Simulation summary

Q: What does hybrid DFT (HSE06) give for SrSc2S3O (Cmc21) (+2.25% biaxial strain in the (001) plane)?
A: The longest Sr–neighbour distance in the first coordination sphere is 3.331 Å and the perpendicular strain ε⊥ along the (001) normal is -1.227 %.

Task: estimate the DFT (r2SCAN) result for Sr4CuAg3Zn2 (Cm) (+1% biaxial strain in the (001) plane).
Answer: longest Sr–neighbour distance in the first coordination sphere 4.032 Å and perpendicular strain ε⊥ along the (001) normal -0.519 %

Q: What does DFT (r2SCAN) give for Ga2Pd5Sr (Immm, no. 71) ((100) plane strained biaxially by +2.4%)?
A: The longest Sr–neighbour distance in the first coordination sphere is 3.923 Å and the perpendicular strain ε⊥ along the (100) normal is -2.687 %.

Q: What does DFT (r2SCAN) give for AuInSr (Pnma, no. 62) ((001) plane strained biaxially by +0.75%)?
A: The longest Sr–neighbour distance in the first coordination sphere is 4.038 Å and the perpendicular strain ε⊥ along the (001) normal is -0.982 %.

Q: What does DFT (r2SCAN) give for Sr3C (Cmme) (at 1.5 GPa)?
A: The longest Sr–neighbour distance in the first coordination sphere is 4.390 Å and the relative volume change is -9.367 %.

Q: What does hybrid DFT (HSE06) give for Ag2S3SeSnSr (P1, no. 1) (ε_[010] = +1.5%, uniaxial)?
A: The longest Sr–neighbour distance in the first coordination sphere is 3.570 Å and the mean lateral strain ε_lat is -0.472 %.

Q: What does hybrid DFT (HSE06) give for Sr2TaNO3 (Immm) (at 4 GPa)?
A: The longest Sr–neighbour distance in the first coordination sphere is 2.833 Å and the relative volume change is -2.501 %.

Q: What does hybrid DFT (HSE06) give for NO2SrTa (Ima2, no. 46) ((001) plane strained biaxially by -4.5%)?
A: The longest Sr–neighbour distance in the first coordination sphere is 3.308 Å and the perpendicular strain ε⊥ along the (001) normal is 6.564 %.

Task: estimate the DFT (r2SCAN) result for AgO6Sr2W (C2/m, no. 12) (ε_[001] = +3.6%, uniaxial).
Answer: longest Sr–neighbour distance in the first coordination sphere 2.849 Å and mean lateral strain ε_lat -1.617 %